Simulation summary

[RPBE//rev-vdW-DF2] Ir(acac)3 → Ir(acac)2 + acac (reactant and products adsorbed on Ir(100)), acac: acetylacetonate (remark: DFT didn't follow the whole path): apparent activation energy relative to the gas-phase reactant = 2.27 eV
[optB88-vdW//rev-vdW-DF2] step CH₃OH* → CH₃O* + H* on DMBD-precovered Ru(101̄5) (1.2 DMBD/nm²), 1.69 nm² cell, dmbd: 2,3-dimethylbutadiene (remark: the same calculation in rev-vdW-DF2 missed its lab check on clean surfaces' barriers; any barrier to entering the layer is left out): apparent activation energy relative to the gas-phase reactant = -0.52 eV